DFT results

* CuV3O8 (Cm, monoclinic): DFT (r2SCAN) (remark: has imaginary modes; without LO-TO splitting) highest zone-center phonon frequency 990 cm⁻¹
* double perovskite Ba2HoNbO6: DFT (r2SCAN) (remark: has imaginary modes; without LO-TO splitting) highest zone-center phonon frequency 812 cm⁻¹
* Co4Ga3Al (P4/mmm): DFT (r2SCAN) (remark: without LO-TO splitting) highest zone-center phonon frequency 378 cm⁻¹
* Cs2U2O7 (C2/m, monoclinic): DFT (r2SCAN) (remark: without LO-TO splitting) highest zone-center phonon frequency 771 cm⁻¹
* AgTa(PO4)2 (C2/m, monoclinic): DFT (r2SCAN) (remark: without LO-TO splitting) highest zone-center phonon frequency 1267 cm⁻¹
* ordered Sr0.5Ca0.5S (R-3m, rhombohedral): r²SCAN+rVV10 (remark: without LO-TO splitting) highest zone-center phonon frequency 263 cm⁻¹
* Ba3CaPa2O9 (P-3m1, trigonal): DFT (r2SCAN) (remark: has imaginary modes; without LO-TO splitting) highest zone-center phonon frequency 780 cm⁻¹
* K2Mo2O7 (P-1, triclinic): DFT (r2SCAN) (remark: without LO-TO splitting) highest zone-center phonon frequency 949 cm⁻¹